Simulation summary

Within r²SCAN, the (001) facet of EuIr$_{2}$Si$_{2}$ [I4/mmm] is found to have a surface energy of 1.41 J/m².
The (102) surface of ZnAl2Se4 [I-4] was studied in r²SCAN+rVV10, where its surface energy equals 0.75 J/m².
The (10$\bar{1}$) facet of In$_{5}$S$_{12}$Tb$_{3}$ [P2$_{1}$/m] was studied in r²SCAN, where its surface energy equals 0.49 J/m².
Within r²SCAN, the (21$\bar{3}$1) facet of CaNi$_{2}$Zn$_{3}$ [P6/mmm] (spin-paired calculation) is found to have a surface energy of 1.34 J/m².
The (11-20) surface of MgPt3Ga3 [R3m] was studied in r²SCAN, where its surface energy equals 1.02 J/m².
Within r²SCAN, the (105) facet of AgO$_{4}$Ru [I4$_{1}$/a] is found to have a surface energy of 0.40 J/m².
Within r²SCAN, the (100) facet of Co$_{6}$Mn$_{5}$Si [Immm] is found to have a surface energy of 2.44 J/m².
Within r²SCAN, the (01-11) surface of RuIr2 [P-3m1] is found to have a surface energy of 2.60 J/m².
Within r²SCAN, the (20$\bar{2}$1) facet of langasite-type Al$_{3}$NbO$_{14}$Si$_{2}$Sr$_{3}$ is found to have a surface energy of 1.29 J/m².
The (010) facet of Cl$_{2}$I$_{2}$Ta [Immm] was studied in r²SCAN+rVV10, where its surface energy equals 0.15 J/m².
The (30$\bar{1}$) facet of LaLu$_{3}$S$_{6}$ [P2$_{1}$/m] was studied in r²SCAN, where its surface energy equals 0.62 J/m².
The (0001) surface of BaCd2P2 [P-3m1] was studied in r²SCAN, where its surface energy equals 0.56 J/m².
Within r²SCAN, the (100) facet of Ge$_{3}$O$_{8}$Zn$_{2}$ [P4$_{3}$32] (remark: may be polar) is found to have a surface energy of 1.76 J/m².
The (151) facet of PrTl$_{2}$ [Cmmm] was studied in r²SCAN, where its surface energy equals 0.77 J/m².
The (013) facet of C$_{3}$Ge$_{3}$InN [Pm] was studied in r²SCAN, where its surface energy equals 1.99 J/m².
Within r²SCAN+rVV10, the (010) facet of NaSe$_{4}$Sn$_{3}$ [Cmmm] is found to have a surface energy of 0.32 J/m².